First-principles data

Compound  Symmetry  System  Theory  Result
Ba3SrZr4O12 (barium strontium zirconium oxide)  P42/nmc, #137  -  DFT-r2SCAN  density 5.99 g/cm³; cohesive energy 6.81 eV/atom
Al3 Ge1 N5 Zn1  Cm, #8  -  DFT-r2SCAN  magnetic moment 0.0 μB per atom
disilver tungstate(001) slab  Pnnm, #58  -  DFT-r2SCAN  ionization energy 6.1 eV
ZnGaAsS  R3m  (11-20) surface  r2SCAN+rVV10  surface energy 0.7 J/m²
Al9 F2 N1 O14  P-1, #2  -  r2SCAN+rVV10  formation energy -3.1 eV per atom
CsScTe2 (cesium scandium telluride)  R-3m, #166  (10-11) face  r2SCAN+rVV10  surface energy 0.4 J/m²
Ca3La3Bi2Te4 (calcium lanthanum bismuth telluride)  P-3m1, #164  -  r2SCAN, with independent particles  film's extinction coefficient k at 248 nm 1.92; film's refractive index n at 248 nm 2.53
Cu3Ti2Ta2O12 (copper titanium tantalum oxide)  Pn-3, #201  -  r2SCANh  calculated band gap 2.6 eV
Ca3Bi2Te6  R-3m  (0001) surface  r2SCAN+rVV10  ionization energy 5.8 eV
Y4ZrIr2  C2/c  -  DFT-r2SCAN  density 7.76 g/cm³; energy above competing phases 14 meV/atom; cohesive energy 5.89 eV/atom; states at Fermi level 1.04 per eV per atom
ZnRu2O4 (zinc ruthenium oxide)  Fd-3m, #227  -  DFT-r2SCAN  magnetic moment 0.3 μB per atom
AlSiP  Pmn21  -  DD-r2SCANH  excess of the least direct gap over the band gap by DD-r2SCANH 0.04 eV
Nb8 Ni1 P1 Te8  P422, #89  -  r2SCAN+rVV10  magnetic moment 0.0 μB per atom
HgCd3In2As2S4  P1  -  HSEsol  magnetic moment 0.0 μB per atom
Tl2MoS4 (thallium molybdenum sulfide)  Pnma, #62  -  r2SCAN+rVV10  formation energy -0.6 eV per atom
BaPtBi  P-6m2  -  r2SCAN+rVV10  resistivity times mean free path 18.5 10⁻¹⁶ Ω m²; resistivity times mean free path, along the best axis 15.2 10⁻¹⁶ Ω m²; resistivity times mean free path, along the worst axis 32.7 10⁻¹⁶ Ω m²; spin polarisation of the current, negative for the minority spin 0.00 %